Ti5Sn4 (P63/mcm), (11-22) surface by r²SCAN → workfunction 4.24 eV